Computed values

Q: What does r2SCAN give for a Fe₂K₃NaO₈(0001) slab (P3̄m1)?
A: The surface energy is 0.4 J m-2.